With r²SCAN, we obtain for the (0 0 1) LaSn surface [Cmcm, No. 63] (LaSn termination above LaSn) a surface energy γ of 0.80 J m⁻². Calculations on the (1 1 0) face of Sr (strontium) [Fm3̄m, No. 225] (Sr termination above Sr) with r²SCAN yield a surface energy γ of 0.42 J m⁻². Calculations on the (3 1 1̄) face of Pb₂(SO₄)F₂ (lead fluoride sulfate) [C2/c, No. 15] (O (out of PbOF) termination above PbF (out of PbOF) and S) with r²SCAN yield a surface energy γ of 0.32 J m⁻². With r²SCAN, we obtain for the (010) surface of B33 ZrNi [Cmcm] (ending in Zr over Ni) a surface energy γ of 1.65 J m⁻². Calculations on the (0 1 0) face of thenardite (anhydrous sodium sulfate) [Fddd, No. 70] (2 O termination above Na) with r²SCAN yield a surface energy γ of 0.49 J m⁻². Calculations on the (1 0 0) face of anhydrite (calcium sulphate) [Cmcm, No. 63] (O termination above CaSO₂) with r²SCAN yield a surface energy γ of 0.35 J m⁻². Calculations on the (1 1 0) face of NaY(BH₄)₄ (sodium yttrium borohydride) [C222₁, No. 20] (Na termination above 3 H) with r²SCAN yield a surface energy γ of 0.09 J m⁻². With r²SCAN, we obtain for the (1 0 3) Th₂N₂Te surface [I4/mmm, No. 139] (N termination above Th₂Te) a surface energy γ of 0.88 J m⁻². With r2SCAN+rVV10, we obtain for the (010) surface of Cs2Te2 [Pbam] (ending in Cs over Te) a surface energy γ of 0.22 J m⁻². Calculations on the (1 0 0) BaPtP surface [P2₁3, No. 198] (BaPt termination above P) with r²SCAN yield a surface energy γ of 0.81 J m⁻². With r2SCAN+U, we obtain for the (010) surface of β-CrPO4 [Cmcm] (ending in half a plane of Cr over 2 O) a surface energy γ of 1.13 J m⁻². With r²SCAN, we obtain for the (001) surface of La3BiO7 [Cmcm] (ending in half a plane of LaBi over 2 O) a surface energy γ of 1.04 J m⁻².